DFT results

## β-Ga2O3 in C2/m, C on O's site next to interstitial H, in its lowest form at each charge
r2SCAN meta-GGA results
remark: its two charges lie on unlike sites or axes; not checked against measurements
transition level above valence band (+1/-1): 1.67 eV
pressure coefficient of the transition level's height above the valence band (+1/-1): 1 meV/GPa
pressure coefficient of the transition level's depth below the conduction band (+1/-1): 44 meV/GPa

## monoclinic hafnium oxide, gold dopant on a hafnium site, net spin 1 μB at charge 0 and 0 μB at charge -1
HISS results
remark: one charge is never the lowest (negative U); this method missed its lab check
transition level above valence band (0/-1): 1.69 eV
transition level below conduction band (0/-1): 4.88 eV

## 3C-silicon carbide in F4̄3m, no. 216, copper dopant on a carbon site
DD-RSH-CAM results
remark: less sure for a partly filled d or f shell; this method missed its lab check
transition level above valence band (+3/+2): 1.31 eV
transition level below conduction band (+3/+2): 1.14 eV

## β-silicon nitride, complex of a carbon dopant on a nitrogen site and a boron dopant on a silicon site, in its lowest form at each charge
r2SCAN meta-GGA results
remark: not checked against measurements
transition level above valence band (+1/0): 0.59 eV
pressure coefficient of the transition level's height above the valence band (+1/0): -18 meV/GPa
pressure coefficient of the transition level's depth below the conduction band (+1/0): 33 meV/GPa

## O_i in amorphous InGaZnO₄ generated with a cooling rate of 270 K/ps, at a site where it rests at charge 0 as a peroxide ion, with O bonded to In at 2.16 Å, In at 2.19 Å, Zn at 2.37 Å, and O bonded to Zn at 1.96 Å, Zn at 2.06 Å
HSE06 hybrid DFT results
remark: a learned potential made the glass; not checked against measurements, and a related check on crystals missed; one site in one model
transition level above valence band (0/-2): 1.63 eV

## an adatom of N on free-standing monolayer 2H-MoSe2
rev-vdW-DF2 results
remark: the same atoms are lower as another defect; such values missed their lab check
transition level above valence band (+1/0): 0.09 eV
transition level below conduction band (+1/0): 1.40 eV
transition level relative to the vacuum level (+1/0): -5.44 eV
transition level above valence band (0/-1): 1.24 eV
transition level below conduction band (0/-1): 0.25 eV
transition level relative to the vacuum level (0/-1): -4.29 eV

## ceria (CeO2) in Fm-3m, Zn on Ce's site
r²SCAN with HSE06 band edges results
remark: r2SCAN misplaces the host's 4f levels; the host's gap may be too narrow; the carriers probably lie mostly on the host's atoms
transition level above valence band (+1/0): 1.23 eV
transition level below conduction band (+1/0): 2.40 eV
transition level above valence band (0/-2): 1.58 eV
transition level below conduction band (0/-2): 2.05 eV

## h-boron nitride, silicon dopant on a nitrogen site
G0W0@r²SCAN + r²SCAN+rVV10 relaxation energies results
remark: an unsure finite-size correction; may be too deep; the host's gap may be too narrow; not converged with the cell's size; not checked against measurements
transition level above valence band (+3/+1): 0.62 eV

## P_Te point defect in suspended monolayer GaTe
r²SCAN+rVV10 + SOC results
remark: such values missed their lab check
transition level above valence band (+1/0): -0.21 eV
transition level below conduction band (+1/0): 1.92 eV
transition level relative to the vacuum level (+1/0): -5.62 eV
transition level above valence band (0/-1): 0.63 eV
transition level below conduction band (0/-1): 1.08 eV
transition level relative to the vacuum level (0/-1): -4.78 eV

## polar orthorhombic zirconia, interstitial aluminum
HSE06 hybrid DFT results
remark: a lower state may be missing; the host's gap may be too narrow; this method missed its lab check
transition level above valence band (+3/+1): 4.58 eV
transition level below conduction band (+3/+1): 0.95 eV

## Hf on S's site in free-standing monolayer 2H-MoS2
r²SCAN+rVV10 results
remark: such values missed their lab check
transition level above valence band (+1/0): 0.20 eV
transition level below conduction band (+1/0): 1.57 eV
transition level relative to the vacuum level (+1/0): -5.96 eV

## α-alumina, arsenic dopant on an aluminum site, in its lowest form at each charge
HSE06 hybrid DFT results
remark: not checked against measurements
transition level above valence band (+2/0): 3.75 eV
pressure coefficient of the transition level's height above the valence band (+2/0): 21 meV/GPa
pressure coefficient of the transition level's depth below the conduction band (+2/0): 31 meV/GPa

## MgO in Fm-3m, interstitial Ti
DD-RSH-CAM results
remark: a lower state may be missing; the guest may have taken a host atom's site; less sure for a partly filled d or f shell; the host's gap may be too wide; this method missed its lab check
transition level above valence band (+4/+3): 2.82 eV
transition level below conduction band (+4/+3): 5.71 eV

## Na_W in free-standing monolayer 2H-WSe₂
r²SCAN+rVV10 + SOC results
remark: such values missed their lab check
transition level above valence band (+1/0): -0.23 eV
transition level below conduction band (+1/0): 1.64 eV
transition level relative to the vacuum level (+1/0): -5.31 eV
transition level above valence band (0/-1): 0.65 eV
transition level below conduction band (0/-1): 0.76 eV
transition level relative to the vacuum level (0/-1): -4.44 eV

## In₃AlAs₄ in P4̄3m, no. 215, molybdenum dopant on an aluminum site, an ordered alloy
HSE06 hybrid DFT results
remark: spin-orbit coupling matters here, and is left out; less sure for a partly filled d or f shell
transition level above valence band (+1/0): 0.99 eV
transition level below conduction band (+1/0): 0.05 eV

## gallium nitride, potassium dopant on a gallium site, net spin 0 μB at charge +2 and 1 μB at charge +1
HSE06 hybrid DFT results
remark: the spin is unsure; may be a broken-symmetry spin state
transition level above valence band (+2/+1): 0.30 eV
transition level below conduction band (+2/+1): 2.91 eV

## C-type dysprosium oxide, interstitial silicon
G0W0@r²SCAN + r²SCAN relaxation energies results
remark: a lower state may be missing; the host's gap may be too narrow; not converged with the cell's size; not checked against measurements; 4f levels left out
transition level above valence band (+2/0): 4.43 eV

## copper adatom on a free-standing trigonal-prismatic (2H) MoTe₂ monolayer
rev-vdW-DF2 results
remark: the same atoms are lower as another defect; its spin or shape changed in this method; such values missed their lab check
transition level above valence band (0/-1): 1.30 eV
transition level below conduction band (0/-1): -0.19 eV
transition level relative to the vacuum level (0/-1): -3.78 eV

## cubic aluminum phosphide, cobalt dopant on an aluminum site
HSE06 hybrid DFT results
remark: less sure for a partly filled d or f shell; a charge may not be stable; this method missed its lab check
transition level above valence band (+1/0): 0.05 eV
transition level below conduction band (+1/0): 2.23 eV

## ferroelectric lithium tantalate in R3c, no. 161, interstitial zinc
DD-RSH-CAM results
remark: a lower state may be missing; the guest may have taken a host atom's site; this method missed its lab check
transition level above valence band (+2/+1): 5.92 eV
transition level below conduction band (+2/+1): 0.70 eV

## cesium adatom on a free-standing trigonal-prismatic (2H) WS₂ monolayer
dielectric-dependent range-separated hybrid r²SCAN results
remark: a shallow level, mostly set by the cell's size; depends on the cell's size; such values missed their lab check
transition level above valence band (+1/0): 2.19 eV
transition level below conduction band (+1/0): 0.74 eV
transition level relative to the vacuum level (+1/0): -4.24 eV

## silicon, substitutional strontium dopant
HSE06 hybrid DFT results
remark: a charge may not be stable
transition level above valence band (-1/-2): 1.12 eV
transition level below conduction band (-1/-2): 0.02 eV

## rutile titanium dioxide, interstitial silver
HSE06 hybrid DFT results
remark: a lower state may be missing; less sure for a partly filled d or f shell; a charge may not be stable; the host's gap is unsure; the guest may have taken a host atom's site; this method missed its lab check
transition level above valence band (+3/+2): 1.33 eV
transition level below conduction band (+3/+2): 2.08 eV
transition level above valence band (+2/+1): 1.43 eV
transition level below conduction band (+2/+1): 1.98 eV